First-principles data

amorphous SiO2 with 4.1 OH/nm², reaction O-H* + Ni(dmap)2 → O-Ni(dmap)* + Hdmap (Ni(dmap)2 = bis(1-dimethylamino-2-propoxo)nickel) at a full inhibitor layer of (dimethylamino)trimethylsilane (bound by SiMe3(NMe2) + H* → SiC3H9* + C2H7N; 2.8 per nm²), less one molecule per cell,, 1.45 nm² supercell, gas pressure 10 Pa by transition-state theory on rev-vdW-DF2//r²SCAN+rVV10 (remark: not checked against measurements; its electronic state is in doubt; no saddle was found; one patch of a glass that a learned potential made; the products lie above the transition state; the slab has a lower form; with estimated vibrations) -> log10 of the reaction probability per collision (250 °C) -5.8
clean TiN(100), reaction [C6H5N]H* + ZnEt2 → [C6H5N]ZnEt* + C2H6 (ZnEt2 = diethylzinc) at a full inhibitor layer of aniline (bound by aniline → C6H6N* + ½ H2; 4.5 per nm²), less one molecule per cell,, 1.78 nm² supercell, gas pressure 10 Pa by transition-state theory on rev-vdW-DF2//r²SCAN+rVV10 (remark: not checked against measurements; with estimated vibrations) -> log10 of the reaction probability per collision (250 °C) -13.8
Mo(110) (clean surface), reaction Ta(NtBu)(NMe2)3 → C10H26N4Ta* + H* (by C-H scission; Ta(NtBu)(NMe2)3 = (tert-butylimido)tris(dimethylamido)tantalum) at a full inhibitor layer of butanethiol (bound by BuSH → C4H9S* + ½ H2; 5.9 per nm²), less one molecule per cell,, 1.54 nm² supercell, gas pressure 10 Pa by transition-state theory on r²SCAN+rVV10 (remark: not checked against measurements; from a constrained structure, not a true saddle; with estimated vibrations) -> log10 of the reaction probability per collision (250 °C) -34.7
W(110) (clean surface), reaction Mo(CO)6 → Mo(CO)5* + CO* at a full inhibitor layer of (dimethylamino)dimethyl(octyl)silane (bound by SiMe2(nOct)(NMe2) → SiC11H26N* + CH3*; 1.3 per nm²), less one molecule per cell,, 1.48 nm² supercell, gas pressure 10 Pa by transition-state theory on optB88-vdW//r²SCAN+rVV10 (remark: not checked against measurements; an upper limit; with estimated vibrations) -> log10 of the reaction probability per collision (250 °C) 0.0
bare noncrystalline Al2O3, reaction Hf(OtBu)4 → Hf(OtBu)3* + OtBu* (Hf(OtBu)4 = tetrakis(tert-butoxo)hafnium), 1.11 nm² supercell, gas pressure 10 Pa by transition-state theory on r²SCAN+rVV10 (remark: this method missed its lab check on sticking probabilities; an upper limit; no saddle was found; one patch of a glass that a learned potential made) -> log10 of the reaction probability per collision (250 °C) 0.0